{"formula": "Si-O bond breaking in Si(OH)3-OSi(CH3)3 by water attack in aqueous solution, as a cluster model of a silylated oxide or low-k film", "case": "associative reaction in pure water with 3 more waters included explicitly", "xc": "PBE0-D3(BJ)/SMD//B3LYP-D4", "remark": "this method missed its lab check; the change with temperature is unreliable", "log10 of the pseudo-first-order Eyring rate constant per bond in s⁻¹ at 80 °C in pure water": -2.7, "log10 of the pseudo-first-order Eyring rate constant per bond in s⁻¹ at 160 °C in pure water": -1.7}
{"formula": "ordered Mg0.75Cd0.25Te", "sg": "P-43m", "case": "Ta at an interstitial site, ordered alloy, elemental reference states for all atomic chemical potentials", "xc": "DFT-HSE06", "remark": "a lower state may be missing; a hybrid suits this metal reservoir poorly; not checked against measurements", "formation energy (EF = Eg/2) [eV]": 3.58, "q minimizing the formation energy E_f(q) at EF = Eg/2 above the VBM [e]": 2, "formation energy at the VBM for charge state +3 [eV]": 0.65, "formation energy at the VBM for charge state +2 [eV]": 0.83, "formation energy at the VBM for charge state +1 [eV]": 2.67, "formation energy at the VBM for charge state 0 [eV]": 5.20}